| compound | functional | remark | result |
|---|---|---|---|
| H-transfer step from adsorbed CH3CHCH to the Mo(321) surface, CH3CHCH* → CH3CCH* + H* | harmonic transition-state theory on RPBE//rev-vdW-DF2 | no saddle was found on the path | log10 of the forward rate constant in s⁻¹ at 200 °C 13.0; log10 of the forward rate constant in s⁻¹ at 300 °C 13.1; log10 of the forward rate constant in s⁻¹ at 400 °C 13.1; base-10 logarithm of the per-site reverse rate constant in s⁻¹ at 300 °C and unit coverages 0.9 |
| surface reaction CH3C(ads) + O(ads) → CH2C(ads) + OH(ads) on Ru(10-11) | harmonic transition-state theory on RPBE//rev-vdW-DF2 | - | log₁₀(k1/s⁻¹), forward step, per site with θ = 1 for each adsorbed reactant, T = 200 °C -3.0; log₁₀(k1/s⁻¹), forward step, per site with θ = 1 for each adsorbed reactant, T = 300 °C -0.3; log₁₀(k1/s⁻¹), forward step, per site with θ = 1 for each adsorbed reactant, T = 400 °C 1.6; base-10 logarithm of the per-site reverse rate constant in s⁻¹ at 300 °C and unit coverages 6.9 |